## AgGaSeSO8 [C2/m], C2/m order with 0% unlike pairs
HSE06 results
median ħω of optical transitions: 12.26 eV